| Formula | Space group | System | Functional | Remark | Result |
|---|---|---|---|---|---|
| ZnInGaO4 | R3m | Na on In's site | r2SCAN with HSE06 band edges + a polaron self-interaction correction | - | zero-phonon line (ZPL) for electron capture at q = -1 1.94 eV; dFC (electron capture, initial charge state -1) 0.80 eV; average phonon energy ⟨ħω⟩ for electron trapping at a defect of charge -1 56 meV; lower limit of the Huang-Rhys parameter for electron capture at q = -1 14.1; classical CC-diagram barrier to nonradiative electron trapping by a defect of charge -1 0.41 eV; photoluminescence linewidth at 300 K for recombination of a conduction-band electron with the defect in charge state -1 0.56 eV |
| bixbyite diindium trioxide | - | Sr atom occupying an In lattice site, Wyckoff 8a site, 6-fold coordinated by O, mean neighbour distance 2.18 Å | r2SCAN with HSE06 band edges + a polaron self-interaction correction | this method missed its lab check on levels | zero-phonon line (ZPL) for electron capture at q = 0 1.69 eV; dFC (electron capture, initial charge state 0) 0.88 eV; average phonon energy ⟨ħω⟩ for electron trapping at a defect of charge 0 49 meV; lower limit of the Huang-Rhys parameter for electron capture at q = 0 18.0; classical CC-diagram barrier to nonradiative electron trapping by a defect of charge 0 0.19 eV; photoluminescence linewidth at 300 K for recombination of a conduction-band electron with the defect in charge state 0 0.57 eV |